Computed values

| Compound | Symmetry | Case | Method | Remark | Computed energy band gap [eV] | expt. |
|---|---|---|---|---|---|---|
| ordered Hg₀.₅Zn₀.₅Se₀.₅S₀.₅ | R3m | - | HSE06 hybrid DFT | - | 1.23 | - |
| Cs2RbPb4CuF12 | C2/m | - | PBE0 | - | 4.68 | - |
| GaTe | P-3m1 | - | HSE06 hybrid DFT | - | 1.29 | GaTe (layered, C2/m): band gap = 1.66 eV (300 K) |
| chalcopyrite-type BeSiP₂ | - | start: r²SCAN | GW (G0W0@r2SCAN) | - | 2.22 | - |
| CsBSe₂ | R3̄c | - | HSE06 hybrid DFT | - | 3.39 | - |
| CuNdLi₂OSe₂ | P4/nmm | - | r2SCAN+rVV10 | 4f levels left out | 1.86 | - |
| silicon(IV) oxide (SiO₂) | C2/m | - | HSE06 hybrid DFT | - | 7.28 | SiO2 (amorphous): band gap = 8.9 eV (approximate) |
| Li3SiS | R-3m | - | r2SCAN meta-GGA | - | 0.51 | - |
| In₅CrTi | Cmmm | - | r2SCAN meta-GGA | - | 0.00 | - |
| AlNdSrGeO₆ | P4/n | - | r2SCAN meta-GGA | 4f levels left out | 4.35 | - |
| CmBN₂ | R3̄c | - | HSE06 hybrid DFT | - | 3.40 | - |
| Al₃Cu₃Ni₂ | R3̄m | - | HSE06 hybrid DFT | - | 0.00 | - |
| Al₄ZnBaSi₂ | P4/mmm | - | DFT (PBEsol) | - | 0.00 | - |
| TiIn₃Se₃S₂ | P3̄ | - | HSE06 hybrid DFT | - | 0.53 | - |
| Sn₃Ca₄Te₇ | R3̄m | - | HSE06 with spin-orbit coupling | - | 1.39 | - |
| Ta₂Te₂O₁₁ | Imm2 | - | r2SCAN meta-GGA | - | 3.05 | - |